| crystal | symmetry | system | theory | remark | result |
|---|---|---|---|---|---|
| amorphous mixed oxide of indium, gallium and zinc in the atomic proportions 2:1:1 | - | O atom (bonded to 1 In, 1 Ga and 1 Zn; 2.47 Å from the defect) at an O vacancy with one H 2.9 Å away (charge -1; as H on metal; the missing O was bonded to 2 In, 1 Ga and 1 Zn; the metals nearest to the vacant site are Ga at 1.6 Å, In at 1.9 Å, Zn at 2.3 Å, In at 2.3 Å and Zn at 3.0 Å) | HSE06 on r2SCAN geometries | such values missed their lab check; a learned potential made the glass; it may ionize in a larger cell; metals trap two of the electrons, and in HSE06 such forms are almost never as stable as charge +1 | C_Q(¹⁷O) 5.91 MHz |
| OH adsorbed on Co(0001), with a full layer of H in fcc hollows | - | coverage 1.19 per nm², intact | rev-vdW-DF2 | not checked against measurements; at best metastable, as a reacted form is lower in r2SCAN+rVV10; a bond of the surface opens | adsorbate binding energy E<sub>b</sub> (more negative = stronger binding) -2.11 eV |
| H-covered Mo(100) at a coverage of 7.6 H atoms/nm², starting from the clean surface | - | reaction H(g) → H(surface), 0.79 nm² cell | RPBE//r2SCAN+rVV10 | r2SCAN+rVV10 missed its lab check; r2SCAN+rVV10's magnetism here may be an artefact | mean reaction energy between zero coverage and this coverage -2.81 eV |
| amorphous indium-gallium oxide (1:5 In:Ga) | - | Ga atom (bonded to 4 O; 2.68 Å from the defect) at an O vacancy holding one H (charge -1; as H on metal; the missing O was bonded to 1 In and 2 Ga; nearest metals Ga at 1.4 Å, Ga at 1.6 Å, In at 2.4 Å, Ga at 2.9 Å and Ga at 3.4 Å) | HSE06 on r2SCAN geometries | such values missed their lab check; a learned potential made the glass; metals trap two of the electrons, and in HSE06 such forms are almost never as stable as charge +1 | gallium-71 quadrupolar coupling C_Q 23.4 MHz |
| unsupported (-111) nanosheet comprising 6 cationic layers of m-ZrO<sub>2</sub> (P21/c) | - | with 2 H2O taken up on each face, doped with 2 La for Zr and 1 O vacancy per 44 Å² cell, dopants in the middle layers | r2SCAN+rVV10 | not checked against measurements | effective coordination number averaged over La sites 6.55; avg. bond length (La) 2.409 Å; ⟨q<sub>Bader</sub>⟩ of La 2.13 e; closest La···La contact distance 3.66 Å; shortest La–V_O distance 1.65 Å; average bond vector change in regions remote from the dopants 0.06 Å |
| bare monoclinic ZrO2(-111) | - | surface Zr atom (bonded to 5 O, and to F of the adsorbate; 0.7 Å below the adsorbate-free surface's top heavy atom) beside the adsorbed product of the step WF5* → WF4* + F* (earlier: WF6 dissociates at its bond to F), coverage 0.75 per nm² | PBEsol ΔSCF on r2SCAN+rVV10 geometries | its lab check passed, but had no case like this; the product may have lower forms; less sure for a transition metal in a compound | Zr 3d5/2 core-level shift with respect to the substrate line 0.00 eV |
| diffusion of the pair of substitutional Cu and a vacancy on Ni sites along the Σ5 (210)[001] symmetric tilt grain boundary in CsCl-type NiAl | - | - | r2SCAN | not checked against measurements; a lower path may exist | diffusion barrier along [001] 1.88 eV; diffusion barrier along [1-20] 2.32 eV; minimum migration barrier over directions, relative to the bulk value -0.95 eV; migration barrier in the easiest direction minus the bulk's, plus the segregation energy -1.29 eV |
| bare Al(111) surface | - | F atom (bonded to Al of the surface) of reacted ClF3 (split into Cl (on Al) and 3 × F (on Al)), coverage 0.91 per nm² | PBEsol ΔSCF on r2SCAN+rVV10 geometries | not checked against measurements; other products may be lower | ΔE<sub>B</sub>(F 1s) + Φ(adsorbate-free surface), relative to the average over 3 F bonded to Cl in gaseous ClF<sub>3</sub> -4.29 eV |
| hydroxylated monoclinic HfO<sub>2</sub> (-111) facet with 2.3 terminal OH and 2.3 μ-OH groups per nm² | - | C atom (in C4H12N2Sb; bonded to 3 H and N; 1.1 Å above the adsorbate-free surface's top heavy atom; one of 3 alike) of the adsorbed product of the step O-H* + Sb(NMe2)3 → O-Sb(NMe2)2* + HNMe2, coverage 0.76 per nm² | r2SCAN on r2SCAN+rVV10 geometries | the product may have lower forms; less sure, as electrons probably drifted into a level that the hole pulls down | final-state Bader charge of C, including the core-hole charge -0.82 e; Bader electrons gained by the adsorbate upon core-hole creation (overestimates the charge transfer) 0.15 |
| Si0.5Ge0.5(100)-(2×1), with one Cl on each dimer atom | - | one impact of a neutral 50 eV Ar atom, incident at 55° from the normal, on a line that passes 1.64 Å from Cl 2.0 Å above the top and 1.44 Å from Cl 1.9 Å above the top, slab at 0 K, at the moment of the greatest force on the projectile | r2SCAN | not checked against measurements; one trajectory, not a mean | E<sub>pot</sub> relative to the resting slab plus the isolated projectile 12.22 eV |
| rutile (TiO<sub>2</sub>) | - | substitutional Ir impurity at the Ti site, net spin 3 μB at charge +2 and 2 μB at charge +1 | HISS | depends on the cell's size; this method missed its lab check | (+/2+) CTL above the VBM 1.24 eV; (+/2+) CTL below the CBM 2.91 eV |
| WSi<sub>2</sub> | #139 | 0.2 at.% excess W | RPBE + dilute-defect thermodynamics | the same calculation in r2SCAN missed its lab check on diffusion in compounds; a lower path may exist; may not be converged with the cell's size | apparent basal-plane diffusion activation energy at 300 °C, Si antisite–vacancy complex mechanism, formation plus migration 15.35 eV; in-plane (⟂ c) effective diffusion activation energy at 300 °C, divacancy mechanism, including formation and migration terms 8.18 eV; effective activation energy for W interstitial-mediated diffusion in the basal plane at 300 °C (formation + migration) 8.14 eV |
| amorphous phase of ZrSiO<sub>4</sub> | - | reaction Si-O + NH3 → Si-NH2 + H-O of one molecule with one Si-O bond, at one 1.64 Å bond picked as typical, with the attacked Si bonded to 4 O, and the leaving O to 2 Si at an angle of 120° to the bond | transition-state theory on r2SCAN+rVV10 | not checked against measurements; a learned potential made the glass; other bonds change too; the highest of 2 saddles; includes the molecule's move from another atom, where it may react more easily; no tunnelling or back reaction | log10(A/s⁻¹) at 25 °C (ZPE term included in A) 14.3; log10(A/s⁻¹) at 400 °C (ZPE term included in A) 13.4; log10(A/s⁻¹) at 900 °C (ZPE term included in A) 13.2 |
| interstitial H near the HfO<sub>2</sub>/GaAs(110) interface | - | 0.0 Å into the GaAs from interface 2, the lower (110) face of GaAs against HfO2, bonded to 1 H at charge +1, bonded to 1 Hf at charge -1 | HSE06 | one site in one model; the defect moves or rebonds away from this site; this method missed its lab check | Fermi contact coupling of 69Ga at the atom carrying the most spin, charge state 0 2388.9 MHz |
| PtCoO<sub>2</sub> | #166 | delafossite structure, in tension along [10-10], other stresses relaxed | RPBE | the same calculation in r2SCAN missed its lab check | ideal tensile strength (first maximum of the true stress) 25.3 GPa |
| reaction of aqueous OH⁻ with Si(SiH<sub>3</sub>)<sub>3</sub>-Cl (a cluster model of Si after halogen etching) that breaks the Si-Cl bond | - | no further explicit waters, etchant at 1 mol/L, direct path with no adduct | ωB97M-V/SMD//B3LYP-D4 | this method missed its lab check; the change with temperature is unreliable; rough, as its top isn't a saddle; with so few waters the barrier may be far off | Gibbs free energy barrier at 80 °C (largest rise from the reactants or any preceding minimum) 25.8 kJ mol⁻¹; base-10 logarithm of the per-bond Eyring rate in s⁻¹ at 80 °C and an etchant concentration of 1 mol L⁻¹ 9.1 |
| amorphous gallium-zinc oxide (1:2 Ga:Zn) | - | O atom (bonded to 2 Ga and 1 Zn at 1.84 to 1.98 Å), defect-free, quenched sample 7 | r2SCAN with semicore states | such values missed their lab check; a learned potential made the glass | C_Q(¹⁷O) 4.70 MHz |
| Mo atom dissolved interstitially in amorphous Al<sub>2</sub>SiO<sub>5</sub> | - | charge 0, mean over cells | DD-PBE0 on r2SCAN geometries | not checked against measurements; a learned potential made the glass; an electronic state is unsure; may be too low, as a lower state was found; a lower path may be missing | E<sub>m</sub> (10 Å, from lowest-energy site) 2.08 eV |
| reaction Al(C2H5)Cl2* → AlCl2* + C2H5* on Al/Cu-terminated η2-CuAl(001) (axes b < c < a) | - | - | rev-vdW-DF2 | - | breaking Al-C bond distance at the TS 2.63 Å; rigid-slab imaginary frequency at the first-order saddle point, given as a positive number 64 cm⁻¹; q<sub>ads</sub>(TS), net Bader charge -0.52 e; ZPVE correction to the forward barrier height -0.03 eV |
| cubic Y2O3 | Ia-3 | Si on Y's site next to interstitial H, charge +2, C1 symmetry, local vibrational mode: the 2nd highest of 7, a bend or wag of H across its bond to O | PBEsol at r2SCAN's lattice | - | harmonic wavenumber ν̃ 983 cm⁻¹ |
| aqueous oxidation of the Si-H bond of Si-H at a corner of a ten-atom cage cut from silicon and capped with H, as on a (111) face (a cluster model of silicon) by ClO⁻ | - | 3 further explicit waters, etchant at 1 mol/L, multistep oxidation | PBE0-D3(BJ)/SMD//B3LYP-D4 | this method missed its lab check | ΔG<sub>RC</sub> relative to isolated reactants (T = 25 °C) 44.5 kJ mol⁻¹; Gibbs free energy of the first transition state (Si-O bond formation) relative to the separated reactants at 25 °C 57.6 kJ mol⁻¹; ΔG(separated reactants → intermediate adduct) at 25 °C 43.0 kJ mol⁻¹; free-energy barrier height of TS2 vs. free reactants (H–O made, Si–H and O–Cl broken), 25 °C 76.4 kJ mol⁻¹; product-complex free energy at 25 °C, referenced to the free reactants -356.3 kJ mol⁻¹ |
| amorphous phase of SnO<sub>2</sub> | - | reaction Sn-O + H2O → Sn-OH + H-O of one molecule with one Sn-O bond, at one 2.04 Å bond picked as typical, with the attacked Sn bonded to 7 O, and the leaving O to 3 Sn at angles of 109° and 133° to the bond | rev-vdW-DF2 on r2SCAN+rVV10 geometries | barely checked against measurements; a learned potential made the glass; probably about 0.2 eV too low, to judge by coupled cluster on molecules; the search is unsure in glasses with a metal | saddle-point energy (isolated molecule + pristine glass taken as zero) 2.35 eV |
| prereaction complex for the ligand exchange WH(O)2Cl(g) + BH3(g) → WH2(O)2(g) + BH2Cl(g) | - | singlet state | PW6B95-D3(BJ)//ωB97X-D3(BJ) | not checked against measurements | 298 K enthalpy referenced to the isolated reactants -142.6 kJ mol⁻¹ |
| bare Si(100) p(2×2) surface with tilted dimers | - | Mo atom (in Cl3Mo; bonded to 3 Cl, and to 3 Si of the surface) of reacted MoCl5 (split into Cl3Mo (on Si) and 2 × Cl (on Si)), coverage 0.85 per nm² | r2SCAN ΔSCF on r2SCAN+rVV10 geometries | not checked against measurements; other products may be lower; about the mean of a spin-split line; less sure for a transition metal in a compound | core-level Mo 3d5/2 binding-energy shift relative to Mo bonded to 6 C in gaseous hexacarbonylmolybdenum -1.53 eV; initial-state part of the Mo 3d5/2 shift (relative to Mo bonded to 6 C in gaseous hexacarbonylmolybdenum) 0.97 eV; final-state (screening) part of the Mo 3d5/2 shift (relative to Mo bonded to 6 C in gaseous hexacarbonylmolybdenum) -2.50 eV |